First-principles data

At the r2SCAN+rVV10 level, bilayer TiSe3 shows a normal stiffness of 62.9 GPa/nm, a shear stiffness of 15.2 GPa/nm and a gap between the layers' outermost nuclei of 3.189 Å.